Calculated properties

KAgPuS₃ in P2₁/m, No. 11
functional: r²SCAN+rVV10
magnetic moment per atom: 0.00 μ_B/atom